First-principles data

Crystal & Symmetry & Theory & Result \\
\hline
Rb2Hg2CrBr4 & I4/mmm & r2SCAN+rVV10 & ab-plane effective electron mass 4.1 m₀; electron mass parallel to the c-axis 5.8 m₀ \\
strontium tetrachloroaluminate & P2/c & r2SCAN+rVV10 & electron mass parallel to the c-axis 0.43 m₀; electron effective mass along b 0.48 m₀; effective electron mass along a* 0.83 m₀ \\